First-principles data

## clean Mo(110) vs. a-Si₃N₄ bearing 4.3 NH₂/nm² and 4.3 NH/nm², initial uptake of bis(tert-butylimido)bis(dimethylamido)molybdenum after the inhibitor acetylacetone (enol) (100 Pa; a layer with a one-molecule gap in each cell wherever it stays), precursor supplied at 10 Pa
transition-state theory on optB88-vdW//r2SCAN+rVV10 (no better than guessing on published processes) results
remark: r2SCAN+rVV10 missed its lab check on sticking probabilities; first steps on ideal surfaces, not a film's selectivity; one patch of a glass that a learned potential made; the slab has a lower form; this approach missed its lab check on selectivity; uptake on Mo(110) may be too low
log10 of the ratio of the uptake rate on Mo(110) to that on Si₃N₄ at 150 °C: 15.7
log10 of the ratio of the uptake rate on Mo(110) to that on Si₃N₄ at 250 °C: 11.9